crystal  symmetry  case  method  remark  result
quartz (silicon(IV) oxide)  P3_221, no. 154  H_{i}–B_{Si} pair, charge -1, spin 1/2, about C1 symmetry  r2SCAN on HSE06 geometries  this charge is never the stable one  N↑ − N↓ summed over all B atoms 0.00 electrons; N↑ − N↓ summed over all H atoms 0.80 electrons; N↑ − N↓ summed over all O atoms 0.20 electrons; N↑ − N↓ summed over all Si atoms 0.00 electrons
amorphous InGaZnO4 (cooled at 3 K/ps)  -  In atom (neighbours O at 2.02, 2.03, 2.14, 2.26 and 2.61 Å; nearest metal Ga at 3.16 Å; 4.32 Å from the defect) at an O vacancy (charge +1; the missing O was bonded to 3 Ga; nearest metals Ga at 1.8 Å, Ga at 2.0 Å, Ga at 2.4 Å, Ga at 2.8 Å and Zn at 3.4 Å)  HSE06 on r2SCAN geometries  a learned potential made the glass; this form is never the stable one in HSE06  Ns↑ − Ns↓ in the atom's PAW sphere -0.001 electrons; spin-up minus spin-down p occupancy of the atom's PAW sphere -0.001 electrons; local d spin magnetization in the PAW sphere 0.000 electrons
wurtzite aluminium nitride  P6_3mc, no. 186  C_{N} defect, charge 0, spin 1/2, about Cs symmetry  DD-PBE0 on HSE06 geometries  -  N↑ − N↓ summed over all Al atoms 0.14 electrons; N↑ − N↓ summed over all C atoms 0.61 electrons; N↑ − N↓ summed over all N atoms 0.24 electrons
CF on am-HfO2 with a surface OH concentration of 6.7×10¹⁴ cm⁻²  -  coverage 0.84 per nm², reacted: split into CO (with O from the surface, on Hf) and F (on Hf), 1 C-F bond opened  r2SCAN+rVV10  not checked against measurements; one small patch, and a learned potential made the glass; other products may be lower  adsorption energy of the reacted state relative to the gas-phase molecule (negative if exothermic) -3.25 eV
zinc-blende InP  F-43m  vacancy of In, charge -1, spin 1, about C2v symmetry  PBEsol on HSE06 geometries  a lower, rearranged state exists; the ground state is unsure  N↑ − N↓ summed over all In atoms 0.13 electrons; N↑ − N↓ summed over all P atoms 1.87 electrons
(0001) surface of β-Si3N4 with 6.0 OH and 6.0 NH groups per square nanometre  -  MoCl5 adsorbed on a full inhibitor layer of (dimethylamino)trimethylsilane (bound by SiMe3(NMe2) + H* → SiC3H9* + C2H7N; 2.0 per nm²), 1.50 nm² cell, gas at 10 Pa  transition-state theory on rev-vdW-DF2//r2SCAN+rVV10  not checked against measurements; the slab has a lower form; with estimated vibrations  log10 of the equilibrium fractional coverage by the intact molecule at 400 °C, ignoring reactions -10.8
H-covered Ge(100)-(2×1) at 1 ML (one H per dimer atom)  -  reaction Ge-H* + Hf(NMe2)4 → Ge-NMe2* + HfH(NMe2)3 (ligand's swap with surface hydrogen), 1.28 nm² cell  r2SCAN+rVV10  -  ZPE correction to the activation barrier, relative to the adsorbed state 0.00 eV; ZPE correction to the transition state energy, referenced to the separated reactants 0.01 eV; change in zero-point energy on adsorption, before reaction 0.01 eV; zero-point vibrational energy (ZPVE) correction to the reaction energy between separated reactants and separated products -0.01 eV
Rh(CH2CHCHCH2)* dissociation to Rh(CH2CHCHCH)* + H* at the (111) surface of rhodium  -  -  harmonic transition-state theory on optB88-vdW//rev-vdW-DF2  the same calculation in rev-vdW-DF2 missed its lab check on barriers  log10 k_fwd (s⁻¹) at 200 °C 7.9; log10 k_fwd (s⁻¹) at 300 °C 8.7; log10 k_fwd (s⁻¹) at 400 °C 9.3; log10 of the reverse rate constant in s⁻¹ at 300 °C, per site at unit coverages 7.3
F at the 70° (10 -6 -4 1)/(8 -6 -2 -9) asymmetric GB in hcp Ru  -  lowest arrangement found, 7.94 solute atoms per nm²  RPBE  not checked against measurements; the solute changed the boundary's structure; a lower structure may exist  mean E_seg per solute from the lowest-energy site in bulk Ru, negative if bound -3.53 eV
the reaction cyclo[C(CCH)CHCHCHCHCH]* → cyclo[C(CCH)CCHCHCHCH]* + H* on Mo(110) precovered with 10.7 O per nm²  -  1.12 nm² cell  harmonic transition-state theory on r2SCAN+rVV10//rev-vdW-DF2  the same calculation in rev-vdW-DF2 missed its lab check on clean surfaces' barriers; the layer has a lower arrangement that the search missed; the layer rearranges into a higher form than its reference, and a lower one may exist; any barrier to entering the layer is left out  log10(sr) at 300 °C, with sr the reactive sticking coefficient without blocking by the layer 0.0
methylated silica glass (SiCOH) with three Si atoms for every two methyl groups (simulation cell Si27C18O45H54)  -  one CO2 molecule, at one cell's bottleneck, centred 1.99 Å from the nearest atom of the undisturbed glass, closest contact O to H 2.29 Å  PBE0-D3(BJ) on r2SCAN+rVV10 geometries  not checked against measurements; the glass is a bond-switching model; one of the path's saddles is unconfirmed, so the barrier may be too low; a lower path may be missing  permeation barrier (highest point on the lowest-barrier path through the glass, relative to the free gas) 0.05 eV; activation energy for diffusion, from the most stable site to the top of the easiest path through the glass 0.35 eV
anatase (titanium(IV) oxide)  -  Na_{i} defect, with the pure elements as reservoirs  HSE  a lower state may be missing; not checked against measurements  midgap formation energy -1.50 eV; most stable charge state with the Fermi level at midgap 1 e; E_form at the VBM (q = +1) -3.34 eV
diamond cubic elemental silicon  -  H_{i}–Fe_{i} pair, charge +1, Cs symmetry, local vibrational mode: the highest of 2, mainly a stretch of Si-H  PBEsol at r2SCAN's lattice  -  harmonic mode frequency ω (64-site supercell, Brillouin zone sampled at one point) 1229 cm-1
atomic Si adsorbed on Si-terminated tetragonal MoSi2(112) precovered with 12.1 O per nm²  -  1.24 nm² cell  rev-vdW-DF2  this method missed its lab check on clean surfaces; the surface itself rearranges; the layer rearranges into a higher form than its reference, and a lower one may exist; the layer has a lower arrangement that the search missed; may include a further rebuilding of the surface  ΔEf [SiH4(g)/H2(g) reference] 1.05 eV; coverage-induced change in adsorption energy from the clean surface (positive if weaker) 1.24 eV
bare Ir(111)  -  surface Ir atom (bonded to 9 Ir, and to C of the adsorbate; 0.1 Å above the adsorbate-free surface's top heavy atom) beside reacted Ru(EtCp)2 (split into C14H17Ru (on Ir) and H (on Ir)), coverage 0.98 per nm²  r2SCAN ΔSCF on r2SCAN+rVV10 geometries  its lab check passed, but had no case like this; other products may be lower  iridium 4f7/2 electron binding energy below the Fermi level after calibration against a single experimental peak 60.61 eV; Ir 4f7/2 core-level shift with respect to the substrate line -0.19 eV; initial-state contribution to the substrate-referenced iridium 4f7/2 binding-energy shift -0.32 eV; Ir 4f7/2 final-state shift vs. the substrate line 0.13 eV
aqueous cleavage of the Si-O bond of Si(OH)2-O in the ring Si(OH)2O(Si(OH)2O)2 (a cluster model of strained SiO2) by water  -  3 further explicit waters, in pure water, associative path  LC-ωPBE-D3(BJ)/SMD//B3LYP-D4  this method missed its lab check  activation free energy at 25 °C (largest rise from the reactants or any earlier minimum) 82.7 kJ/mol; log10 of the Eyring rate constant per bond (s⁻¹) in pure water at 25 °C -1.7
InF3 bulk phase  R-3c  etch reaction InF3(s) + 2 H(Me2amd)(g) → InF(Me2amd)2(g) + 2 HF(g) (Me2amd = N,N'-dimethylacetamidinate)  HSE06-D3(BJ)//r2SCAN+rVV10  only r2SCAN+rVV10 has a lab check's verdict  overall reaction energy, normalized per atom removed 2.41 eV